First-principles data

GGA-PBEsol predicts that TaRuCoAl (space group P4mm) has a basal-plane ρλ of 9.886 10⁻¹⁶ Ω m², a ρ0 × λ (∥ c) of 47.20 10⁻¹⁶ Ω m², a Hill-averaged Poisson ratio of 0.315, a vL (polycrystal) of 5.609 km/s, a transverse acoustic velocity vT in polycrystalline form of 2.918 km/s and a Debye temperature ΘD from the average sound velocity of 407.0 K.

GGA-PBE predicts that InTaSe2 (space group P-6m2) (on the lattice of TaInS2) has a basal-plane ρλ of 26.77 10⁻¹⁶ Ω m² and a ρ0 × λ (∥ c) of 37.36 10⁻¹⁶ Ω m².

GGA-PBEsol gives ordered PdGe0.5Si0.5 (space group P4/mmm) a basal-plane ρλ of 9.293 10⁻¹⁶ Ω m² and a ρ0 × λ (∥ c) of 6.765 10⁻¹⁶ Ω m².